- [SiO(OH)₃]⁻ + C₃H₆O₃ = [Si(C₃H₄O₃)(OH)₃]⁻ + H₂O (aqueous), ligand, in any protonation state: L-lactate: PBE0-D3(BJ)/SMD//B3LYP-D4 with 12 explicit outer waters (remark: not checked against measurements, and ωB97M-V/SMD's mean absolute error on binding constants is 1.8 log units) log Keq at 25 °C 4.0
- the aqueous equilibrium [Ti(OH)4(H2O)2] + C3H6O3 ⇌ [Ti(C3H4O3)(OH)2(H2O)2] + 2 H2O, ligand, in any protonation state: L-lactate: DLPNO-CCSD(T)/CBS//B3LYP-D4 plus ωB97M-V/SMD solvation with no outer waters (remark: not checked against measurements, and ωB97M-V/SMD's mean absolute error on binding constants is 8.1 log units) log Keq at 25 °C 10.6